First-principles data

Crystal; Case; Method; Remark; Result
cyclo[C(CH₂CH₃)CH₂CH₂CH₂CH](ads) on NiAl(100), Al-terminated; -; r2SCAN+rVV10//rev-vdW-DF2; the same calculation in rev-vdW-DF2 missed its lab check; "adsorption energy (negative if bound) -1.79 eV; formation energy (against CH4(g) and H2(g)) 4.87 eV"
BF3 adsorbed on a free monolayer of WS2; coverage 0.72 per nm², intact; r2SCAN+rVV10; not checked against measurements; adsorption energy (negative if bound) -0.26 eV
SiH₂I₂ on Si-terminated TaSi₂(101̄2) with a preadsorbed CH₃ density of 7.9 × 10¹⁴ cm⁻²; slab area 1.53 × 10⁻¹⁴ cm² per cell; r2SCAN+rVV10//rev-vdW-DF2; "the same calculation in rev-vdW-DF2 missed its lab check on clean surfaces; the surface itself rearranges; an adsorbed state may be short-lived; it may split as it lands; the layer has a lower arrangement that the search missed"; adsorption energy (negative if bound) -0.51 eV
H₂O₂ adsorbed on amine-functionalized monoclinic HfO₂(001) with bridging NH₂ and bridging OH at 3.8 and 3.8 per nm², respectively; molecular adsorption, coverage 0.95 nm⁻²; HSE06-D3//r2SCAN+rVV10; "not checked against measurements; the surface is metastable, as it has a lower form"; adsorption energy (negative if bound) -0.93 eV
acetylacetone (enol) adsorbed on bare diamond(100), with symmetric dimers (2×1); molecular adsorption, coverage 0.99 nm⁻²; HSE06-D3//r2SCAN+rVV10; "the same calculation in r2SCAN+rVV10 missed its lab check; at best metastable, as a reacted form is lower in r2SCAN+rVV10"; adsorption energy (negative if bound) -5.52 eV
Mo(CH₂CHCH₂)₄ adsorbed on Mo(110) with an H precoverage of 11.4 nm⁻²; slab area 1.75 × 10⁻¹⁴ cm² per cell; rev-vdW-DF2; this method missed its lab check on clean surfaces; "adsorption energy (negative if bound) -1.55 eV; change in adsorption energy from the clean surface (positive if weaker) 0.87 eV"
Si₂Cl₆ adsorbed at 0.7 iPr-DAD nm⁻² precoverage on the Si-terminated CoSi₂(111) surface; 1.49 nm² cell, iPr-dad: 1,4-diisopropyl-1,4-diazabutadiene; optB88-vdW//rev-vdW-DF2; the same calculation in rev-vdW-DF2 missed its lab check on clean surfaces; adsorption energy (negative if bound) -0.91 eV
Cl₂ on the fluorinated rutile SnO₂(110) surface carrying 4.7 terminal and 4.7 bridging F atoms per nm²; molecular adsorption, coverage 0.78 nm⁻²; HSE06-D3//r2SCAN+rVV10; "not checked against measurements; the gap nearly closes, so it's sensitive to the cell and method; depends on the slab's thickness"; adsorption energy (negative if bound) -0.34 eV
Ru(acac)2(CO)2 adsorbed on Ru(10-15) precovered with 4.1 CH3 per nm²; 1.69 nm² cell, acac: acetylacetonate; optB88-vdW//rev-vdW-DF2; the same calculation in rev-vdW-DF2 missed its lab check on clean surfaces; adsorption energy (negative if bound) -2.54 eV
H2O adsorbed on Rh(111) precovered with 1.9 (Cp) per nm²; 1.57 nm² cell; optB88-vdW//rev-vdW-DF2; the same calculation in rev-vdW-DF2 missed its lab check on clean surfaces; adsorption energy (negative if bound) -0.46 eV
Ti(NMe2)4 adsorbed on bare Cu2O(111); coverage 0.81 per nm², intact; HSE06-D3//r2SCAN+rVV10; "not checked against measurements; partly dissociated, with a bond stretched by over 18%"; adsorption energy (negative if bound) -3.61 eV
AlCl₃ adsorbed on Al-terminated Al₃Ta(110) precovered with 15.1 F per nm²; slab area 1.4 × 10⁻¹⁴ cm² per cell; RPBE//rev-vdW-DF2; "the same calculation in rev-vdW-DF2 missed its lab check on clean surfaces; the surface itself rearranges; the layer rearranges into a lower form than its reference; it may split as it lands; the search may have missed a lower arrangement of the layer; may include a further rebuilding of the surface"; adsorption energy (negative if bound) -0.72 eV
hexafluoroacetylacetone (enol) adsorbed on fluorinated bixbyite Y2O3(111), with 3.1 bridging F per nm²; molecular adsorption, coverage 0.52 nm⁻²; RPBE-D3//r2SCAN+rVV10; "not checked against measurements; at best metastable, as a reacted form is lower in r2SCAN+rVV10"; adsorption energy (negative if bound) -1.54 eV
CH₃ adsorbed on the silicon-terminated (112) face of tetragonal MoSi₂ already covered with 16.9 fluorine atoms per square nanometer; slab area 1.24 × 10⁻¹⁴ cm² per cell; r2SCAN+rVV10//rev-vdW-DF2; "the same calculation in rev-vdW-DF2 missed its lab check on clean surfaces; the surface itself rearranges; the layer rearranges into a higher form than its reference, and a lower one may exist; the layer has a lower arrangement that the search missed; may include a further rebuilding of the surface"; "adsorption energy (negative if bound) -1.84 eV; change in adsorption energy from the clean surface (positive if weaker) 0.96 eV"
Pt(CH3)2(CO)2 adsorbed on Si-terminated PtSi(011) (axes b < a < c) precovered with 3.8 N(CH3)2 per nm²; slab area 1.58 × 10⁻¹⁴ cm² per cell; optB88-vdW//rev-vdW-DF2; the same calculation in rev-vdW-DF2 missed its lab check on clean surfaces; adsorption energy (negative if bound) -0.88 eV
PH₃ on GaN(101̄0) with OH on all top Ga sites and H on all top N sites, one per site; molecular adsorption, coverage 1.01 nm⁻²; r2SCAN+rVV10; not checked against measurements; adsorption energy (negative if bound) -0.35 eV